| Formula | System | Method | Remark | Result |
|---|---|---|---|---|
| atomic N on the Si-terminated NiSi2(111) surface | the most weakly bound atom of an adsorbed layer of 5.9 N atoms/nm² (3 per cell), with the others left on the surface, most stable site | rev-vdW-DF2 | the layer reconstructs the surface, and other reconstructions may be lower | maximum host-atom displacement induced by all N atoms in the cell 1.24 Å; total host strain energy E$_{strain}$ from all N atoms in the cell 2.49 eV |
| N/TaSi$_{2}$(10$\bar{1}$2) (Si-terminated surface) | least tightly bound of 10 adsorbed N per cell (9.8 per nm²), on its energetically most favorable site, with the others kept on the surface | rev-vdW-DF2 | the layer reconstructs the surface, and other reconstructions may be lower | maximum host-atom displacement induced by all N atoms in the cell 1.33 Å; total host strain energy E$_{strain}$ from all N atoms in the cell 7.83 eV |
| subsurface interstitial N under the stepped Rh(211) surface | the most weakly bound atom of an adsorbed layer of 9.9 N atoms/nm² (7 per cell), with the others left on the surface, most stable site 2.15 to 4.3 Å deep | rev-vdW-DF2 | metastable, as a structure with another adatom moved lies lower | maximum host-atom displacement induced by all N atoms in the cell 0.78 Å; total host strain energy E$_{strain}$ from all N atoms in the cell 4.47 eV |
| Ni/Si-terminated NiSi(010) with N in a subsurface interstitial position | in the b < a < c setting, N surface density 1.7 atoms/nm², most stable site in the first 2.15 Å below the surface | rev-vdW-DF2 | a host atom moved far off its site; metastable, as a structure with a displaced host atom lies lower | largest shift in a host atom's position 1.48 Å; lattice distortion energy of the host 2.19 eV |
| atomic N on the Sc-terminated ScSi(010) surface | axes c < a < b, the most weakly bound atom of an adsorbed layer of 10.3 N atoms/nm² (6 per cell), with the others left on the surface, most stable site | rev-vdW-DF2 | - | maximum host-atom displacement induced by all N atoms in the cell 0.99 Å; total host strain energy E$_{strain}$ from all N atoms in the cell 4.99 eV |
| atomic C on the Si/Ti-terminated Ti5Si3(0001) surface | 2.1 C atoms/nm², most stable site | rev-vdW-DF2 | - | largest shift in a host atom's position 0.81 Å; lattice distortion energy of the host 0.80 eV |
| subsurface S interstitial at the Si-terminated ZrSi$_{2}$(021) surface | axes c < a < b, 1.6×10¹⁴ S atoms/cm², most stable site 2.58–5.16 Å deep | rev-vdW-DF2 | metastable, as a structure with a displaced host atom lies over 1 eV lower | largest shift in a host atom's position 0.52 Å; lattice distortion energy of the host 1.93 eV |
| N in a subsurface interstitial site below the Si-terminated (10$\bar{1}$1) face of MoSi$_{2}$ in its hexagonal form | 9.8 N/nm² adlayer (7 per cell), weakest-bound atom placed in its most stable position at most 2.15 Å beneath the surface, all others adsorbed | rev-vdW-DF2 | the layer reconstructs the surface, and other reconstructions may be lower; a whole plane shifted sideways, so it may depend on the slab's size | maximum host-atom displacement induced by all N atoms in the cell 1.88 Å; total host strain energy E$_{strain}$ from all N atoms in the cell 5.48 eV |
| saddle-point configuration for an inward F hop at the Mo(111) surface | most weakly held atom of an adsorbed F layer, 9.7 atoms per nm² (5 per cell), remainder left on the surface, between the shallow (≤ 2.15 Å) and deeper (2.15–4.3 Å) minima, both lowest-energy sites | rev-vdW-DF2 | - | maximum host-atom displacement induced by all F atoms in the cell 0.53 Å; total host strain energy E$_{strain}$ from all F atoms in the cell 2.80 eV |
| Cl penetration TS at RhAl(110) (Al/Rh-terminated) | 1.3 Cl/nm², most stable surface site ↔ most stable subsurface site at 2.15–4.3 Å depth | rev-vdW-DF2 | the saddle leads to a state with a displaced host atom | largest shift in a host atom's position 1.09 Å; lattice distortion energy of the host 4.67 eV |
| atomic P on the Si-terminated PtSi(011) surface | axes b < a < c, 1.3 P atoms/nm², most stable site | rev-vdW-DF2 | - | largest shift in a host atom's position 0.24 Å; lattice distortion energy of the host 0.35 eV |
| interstitial H in the Pt(111) subsurface | 10.6 H/nm² adlayer (5 per cell), weakest-bound atom placed in its most stable position at most 2.15 Å beneath the surface, all others adsorbed | rev-vdW-DF2 | - | maximum host-atom displacement induced by all H atoms in the cell 0.43 Å; total host strain energy E$_{strain}$ from all H atoms in the cell 0.52 eV |
| interstitial F in the Cu(111) subsurface | 5.9 F/nm² adlayer (3 per cell), weakest-bound atom placed in its most stable position at most 2.15 Å beneath the surface, all others adsorbed | rev-vdW-DF2 | a host atom moved far off its site; metastable, as a structure with another adatom moved lies lower | maximum host-atom displacement induced by all F atoms in the cell 1.27 Å; total host strain energy E$_{strain}$ from all F atoms in the cell 1.60 eV |
| O penetration TS at CoSi(100) (Co/Si-terminated) | most weakly held atom of an adsorbed O layer, 10.3 atoms per nm² (8 per cell), remainder left on the surface, between the shallow (≤ 2.15 Å) and deeper (2.15–4.3 Å) minima, both lowest-energy sites | rev-vdW-DF2 | - | maximum host-atom displacement induced by all O atoms in the cell 0.63 Å; total host strain energy E$_{strain}$ from all O atoms in the cell 4.36 eV |
| barrier-top configuration for C diffusion into stepped Ru(10$\bar{1}$5) | C coverage 1.0 atoms/nm², between the most stable subsurface sites at depths of up to 2.15 Å and 2.15–4.3 Å | rev-vdW-DF2 | - | largest shift in a host atom's position 0.51 Å; lattice distortion energy of the host 2.04 eV |
| F/Al$_{3}$Ti(110) (Al-terminated surface) | least tightly bound of 4 adsorbed F per cell (5.7 per nm²), on its energetically most favorable site, with the others kept on the surface | rev-vdW-DF2 | - | maximum host-atom displacement induced by all F atoms in the cell 0.65 Å; total host strain energy E$_{strain}$ from all F atoms in the cell 1.07 eV |